At the r2SCAN+rVV10 level, the etch step (*Si)SiBr3 + HF(g) + H2O(g) → *SiH + H2O(g) + SiBr3F(g) (HF breaking the last Si-Si back bond, with H2O as the proton's relay) on Si(111) with one H bonded to every outermost Si atom (1.15 nm² slab cell) (remark: this method missed its lab check on barriers; a higher saddle may lie on the way; the saddle covers only a later part of the step; the saddle covers only part of the step) shows a backward barrier from the adsorbed product state of 2.48 eV.

At the DFT-LDA level, P42/nmc HfO<sub>2</sub> containing 12.5 cation% Gd, 6.25 cation% Si and compensating vacancies on 3.12% of O sites (zero pressure, one Hf<sub>26</sub>Gd<sub>4</sub>Si<sub>2</sub>O<sub>62</sub> SQS) (remark: not checked against measurements; the tetragonal cell is distorted, and is tetragonal only on average) shows a mean electronic dielectric constant of 4.94.

At the r2SCAN+rVV10 level, a (001)-oriented ferroelectric Hf<sub>0.5</sub>Zr<sub>0.5</sub>O<sub>2</sub> film (Pca2_1) sandwiched between short-circuited NbN(001) electrodes (8 cation planes thick, ordered alloy, rock-salt NbN strained to fit the film, abrupt single-domain model, polarization counted from cubic fluorite, at the interface that the polarization points toward) (remark: not checked against measurements; the electrode is strained by up to 6.6%; the film became distorted at an interface) shows an area-normalised count of contacts from film hafnium to electrode niobium of 13.3 per nm², a closest Hf(film)···Nb(electrode) contact of 3.18 angstrom and a mean contact distance between the film's hafnium and the electrode's niobium atoms of 3.45 angstrom.

According to DFT (PBEsol), AlAuLu [P-62m, hexagonal] (structure optimized with r2SCAN) has an a-axis ρ₀λ figure of merit in the constant-mean-free-path approximation of 22.3 ×10⁻¹⁶ Ω m², a ρ₀λ product along c (constant mean free path approximation) of 10.8 ×10⁻¹⁶ Ω m² and a product of bulk resistivity and electron mean free path ρ<sub>0λ</sub> (constant λ, conductivity averaged over directions) of 16.4 ×10⁻¹⁶ Ω m².

According to DFT-LDA, P42/nmc tetragonal ZrO<sub>2</sub>, Gd on 6.25% of cation sites, compensating O vacancies on 1.56% of O sites (epitaxial constraint: polar phase (111), biaxial strain +2%, orientation of lowest energy for this phase, 1 SQS, Zr<sub>30</sub>Gd<sub>2</sub>O<sub>63</sub>) (remark: the same calculation in r2SCAN+rVV10 missed its lab check; the tetragonal cell is distorted, and is tetragonal only on average) has an energy above the polar Pca2_1 film of -19.4 meV per formula unit.

At the ωB97M-V//ωB97X-D3(BJ) level, the gas-phase dissociation CuEt⁻ → Cu⁻ + C2H5 (remark: not checked against measurements) shows an E<sub>diss</sub> at 0 K of 1.41 eV.

According to ωB97M-V/SMD//B3LYP-D4, the reaction of Ge(OH)<sub>3</sub>-F with aqueous H<sub>3</sub>O⁺ that breaks the Ge-F bond by acid hydrolysis (associative attack at 1 molar etchant, with 3 more water molecules included explicitly) (remark: this method missed its lab check; probably too high, as the hydronium must stay beside the bond) has a Gibbs free energy of activation ΔG‡ at 25 °C for the greatest climb from the reactants or any previously reached minimum of 70.0 kJ mol⁻¹, a log10 of the per-bond transition state theory rate in s⁻¹ at 25 °C in 1 M etchant of 0.5 and an Eyring log(k<sub>2</sub>/M⁻¹ s⁻¹) per bond at 25 °C and infinite dilution of 0.5.

According to ωB97X-D3(BJ), gaseous Si(CF3)Cl3 (name: trichloro(trifluoromethyl)silane) has a zero-point energy of 0.552 eV, a minimum harmonic frequency ω<sub>min</sub> of 43 1/cm and a highest normal-mode frequency (harmonic) of 1246 1/cm.

At the transition-state theory with Eckart tunneling on PBE0-D3(BJ)//ωB97X-D3(BJ) level, the gas-phase formation of Rh(SiH<sub>3</sub>)(CO)<sub>2</sub> and SiH<sub>3</sub>CH<sub>2</sub>CHCH<sub>2</sub> from Rh(CH<sub>2</sub>CHCH<sub>2</sub>)(CO)<sub>2</sub> and Si<sub>2</sub>H<sub>6</sub> by silylation (remark: not checked against measurements) shows a log₁₀ of the rate coefficient in cm³ molecule⁻¹ s⁻¹ at 100 °C in the high-pressure limit of -19.0, a log₁₀ of the rate coefficient in cm³ molecule⁻¹ s⁻¹ at 200 °C in the high-pressure limit of -18.2, a log₁₀ of the rate coefficient in cm³ molecule⁻¹ s⁻¹ at 300 °C in the high-pressure limit of -17.6 and a log₁₀ of the rate coefficient in cm³ molecule⁻¹ s⁻¹ at 400 °C in the high-pressure limit of -17.2.

At the transition-state theory on rev-vdW-DF2//r2SCAN+rVV10 level, HfCl4 adsorbed on β-Si<sub>3</sub>N<sub>4</sub>(0001) with 6.0 OH/nm² and 6.0 NH/nm² (in-plane cell area 1.50 nm²) (remark: not checked against measurements; includes a surface proton's move; the slab has a lower form) shows an Arrhenius desorption activation energy of the intact molecule at 250 °C of 1.14 eV, a log10 of the first-order rate constant for molecular desorption in s⁻¹ at 150 °C of 3.7, a log10 of the first-order rate constant for molecular desorption in s⁻¹ at 250 °C of 6.3, a log10 of the first-order rate constant for molecular desorption in s⁻¹ at 350 °C of 8.0 and a log10 of the first-order rate constant for molecular desorption in s⁻¹ at 450 °C of 9.3.

At the r2SCAN with semicore states level, an O atom (bonded to 2 Ga and 1 Zn at 1.82 to 1.96 Å) in InGaZnO<sub>4</sub> (amorphous, low density, 5.53 g/cm³) (sample 5, generated by quenching, no defect introduced) (remark: such values missed their lab check; a learned potential made the glass) shows a C_Q (e²qQ/h) of ¹⁷O of 5.14 MHz.

At the RPBE//rev-vdW-DF2 level, the reaction Rh(CH<sub>2</sub>CHCH<sub>2</sub>)<sub>3</sub>* + H* → Rh(CH<sub>2</sub>CHCH<sub>2</sub>)<sub>2</sub>* + CH<sub>3</sub>CHCH<sub>2</sub>* on the Rh(111) surface (remark: only an estimate, as no saddle converged) shows an activation energy relative to the separately adsorbed reactants of 0.43 eV.

At the r2SCAN meta-GGA level, an H atom (of a hydroxyl; nearest O at 1.014 and 1.56 Å; its O has Ga at 1.90 Å (which has 4 O), Ga at 1.91 Å (5 O)) at an O vacancy holding two H (charge +2; as one H on metal and a hydroxyl; the missing O was bonded to 4 Ga; nearest metals Ga at 1.8 Å, Ga at 2.1 Å, Ga at 2.2 Å, Ga at 2.4 Å and Ga at 3.3 Å) in amorphous-phase Ga<sub>2</sub>O<sub>3</sub> (remark: such values missed their lab check, which had only other elements; a learned potential made the glass) shows a C_Q(²H) of 0.157 MHz and an EFG tensor asymmetry of 0.13.

According to r2SCAN + Boltzmann transport, hcp Ru(10-11) under a thin melt-quenched SiO2 layer (layer of 40 atoms per nm², mean of 2 samples, cut with its top layer 0.34 Å above the next, 105 Å² surface cell) (remark: this method missed its lab check; a learned potential made the layer) has a 1 - p (0 for a specular surface) of 0.850, a one surface's contribution to (ρ − ρ<sub>0</sub>)d in a thick film, averaged over all current directions of 7.66 μΩ cm nm, a Δρ·d per surface, thick-film limit, I ∥ [1-210] of 7.48 μΩ cm nm and a Δρ·d per surface, thick-film limit, I ∥ [10-1-2] of 7.83 μΩ cm nm.

At the DD-PBE0 on HSE06 geometries level, copper incorporated on the gallium sublattice in gallium nitride (charge +1, spin 3/2, about C3v symmetry, nucleus: Cu with 4 N at 1.96 Å, part of the defect and with the most spin) (remark: transition-metal guests' couplings missed their lab check; the orbital term is left out, and may be large) shows a ⁶³Cu anisotropic hyperfine constant b (A∥ = a + 2b) of 1.89 MHz.

According to r2SCAN+rVV10, wurtzite GaN alloyed with Be at 8.33% of the metal sites and O at 8.33% of the non-metal sites (zero pressure, one Ga<sub>44</sub>Be<sub>4</sub>N<sub>44</sub>O<sub>4</sub> SQS) (remark: this method missed its lab check) has an ε<sub>∞</sub>,⊥ of 5.17 and a high-frequency relative permittivity ε<sub>∞</sub> along c of 5.32.